DFT results

SCAN run on Mg4AlSb (R-3m) (remark: doubtful) finished: density of states within about 0.4 eV of the Fermi level = 0.183 states/eV per atom